DFT results

harmonic transition-state theory on r²SCAN+rVV10//rev-vdW-DF2 predicts that the reaction Mo((CH3)3CN)2(N(CH3)2)2* → Mo((CH3)3CN)2(N(CH3)2)* + N(CH3)2* on Si-terminated tetragonal MoSi2(112) precovered with 4.8 Cl per nm² (1.65 nm² cell) (remark: the same calculation in rev-vdW-DF2 missed its lab check on clean surfaces' barriers; the surface itself rearranges; the layer rearranges into a higher form than its reference, and a lower one may exist; may be too fast, as any rise to the separated fragments isn't counted) has a log10(kf/s⁻¹) at 200 °C of -1.1, a log10(kf/s⁻¹) at 300 °C of 1.3 and a log10(kf/s⁻¹) at 400 °C of 3.0.

harmonic transition-state theory on optB88-vdW//rev-vdW-DF2 predicts that the reaction CH3CH2OH* → CH3CHOH* + H* on Ru(0001) precovered with 1.3 COD per nm² (1.59 nm² cell, cod: 1,5-cyclooctadiene) (remark: the same calculation in rev-vdW-DF2 missed its lab check on clean surfaces' barriers) has a log10(kf/s⁻¹) at 200 °C of 3.4, a log10(kf/s⁻¹) at 300 °C of 4.9, a log10(kf/s⁻¹) at 400 °C of 6.0 and a log10 of the site-normalized backward rate constant in s⁻¹ at unit coverages, 300 °C of 4.4.

harmonic transition-state theory on rev-vdW-DF2 gives the reaction Ni(dmap)2* + H* → Ni(dmap)* + Hdmap* on Ni/Si-terminated NiSi(111) precovered with 2.6 H per nm² (1.54 nm² cell, Hdmap: 1-dimethylamino-2-propanol, dmap: 1-dimethylamino-2-propoxide) (remark: this method missed its lab check on clean surfaces' barriers; the layer rearranges into a higher form than its reference, and a lower one may exist; the barrier may be far too high, as the path may not begin at the reactant's lowest pose; the barrier may be too low, as DFT didn't follow the whole path; may be too fast, as any rise to the separated fragments isn't counted) a log10 of the forward rate constant in s⁻¹ at 200 °C, per site at unit coverages of -12.1, a log10 of the forward rate constant in s⁻¹ at 300 °C, per site at unit coverages of -7.7 and a log10 of the forward rate constant in s⁻¹ at 400 °C, per site at unit coverages of -4.6.

harmonic transition-state theory on r²SCAN+rVV10//rev-vdW-DF2 gives (CH3)2NNH2* → N(CH3)2* + NH2* on PF3/Rh(111) (PF3 precoverage = 3.0 nm⁻²) (1.01 nm² cell) (remark: the same calculation in rev-vdW-DF2 missed its lab check on clean surfaces' barriers; the layer rearranges into a higher form than its reference, and a lower one may exist; the slab's lower magnetic state isn't used; may be too fast, as any rise to the separated fragments isn't counted) a log10(kf/s⁻¹) at 200 °C of 6.7, a log10(kf/s⁻¹) at 300 °C of 8.0 and a log10(kf/s⁻¹) at 400 °C of 8.9.

harmonic transition-state theory on optB88-vdW//rev-vdW-DF2 gives the reaction MoH2Cp2* → MoHCp2* + H* on Mo(321) precovered with 6.6 CO per nm² (1.67 nm² cell) (remark: the same calculation in rev-vdW-DF2 missed its lab check on clean surfaces' barriers; an adsorbate's ring lies on the surface, and has nearly left its metal; may be too fast, as any rise to the separated fragments isn't counted) a log10(kf/s⁻¹) at 200 °C of 7.2, a log10(kf/s⁻¹) at 300 °C of 8.3 and a log10(kf/s⁻¹) at 400 °C of 9.0.

harmonic transition-state theory on optB88-vdW//rev-vdW-DF2 predicts that CF3C(O)O* dissociation to CF3CO* + O* at the (100) surface of iridium (remark: the same calculation in rev-vdW-DF2 missed its lab check on barriers) has a log10(kf/s⁻¹) at 200 °C of 7.1, a log10(kf/s⁻¹) at 300 °C of 8.0, a log10(kf/s⁻¹) at 400 °C of 8.7 and a log10 of the site-normalized backward rate constant in s⁻¹ at unit coverages, 300 °C of 6.8.

harmonic transition-state theory on r²SCAN+rVV10//rev-vdW-DF2 gives the reaction SiH3N(CH3)2* → SiH2N(CH3)2* + H* on Si-terminated CoSi2(111) precovered with 2.7 Me-amd per nm² (1.49 nm² cell, Me-amd: N,N'-dimethylacetamidinate) (remark: the same calculation in rev-vdW-DF2 missed its lab check on clean surfaces' barriers; an adsorbed state may be short-lived; the layer has a lower arrangement that the search missed; may be too fast, as any rise to the separated fragments isn't counted) a log10(kf/s⁻¹) at 200 °C of 5.6, a log10(kf/s⁻¹) at 300 °C of 6.6 and a log10(kf/s⁻¹) at 400 °C of 7.3.

harmonic transition-state theory on rev-vdW-DF2 predicts that dissociation of adsorbed SiFI2 into SiFI* and I* on Si-terminated Mo5Si3(110) (remark: this method missed its lab check on barriers; further bonds break past the saddle) has a log10(kf/s⁻¹) at 200 °C of 11.9, a log10(kf/s⁻¹) at 300 °C of 12.0, a log10(kf/s⁻¹) at 400 °C of 12.1 and a log10 of the site-normalized backward rate constant in s⁻¹ at unit coverages, 300 °C of 4.0.

harmonic transition-state theory on rev-vdW-DF2 gives the reaction Ni(CH2CHCH2)(Cp)* → Ni(cyclo[CCHCHCHCH])(CH2CHCH2)* + H* on Al/Ni-terminated NiAl(110) precovered with 2.1 CH3CH(CH2)CH3 per nm² (0.94 nm² cell) (remark: this method missed its lab check on clean surfaces' barriers; may be too fast, as any rise to the separated fragments isn't counted) a log10(kf/s⁻¹) at 200 °C of 3.5, a log10(kf/s⁻¹) at 300 °C of 5.1, a log10(kf/s⁻¹) at 400 °C of 6.2 and a base-10 logarithm of the reaction probability per incident gas molecule at 300 °C, if not blocked by the layer of -6.2.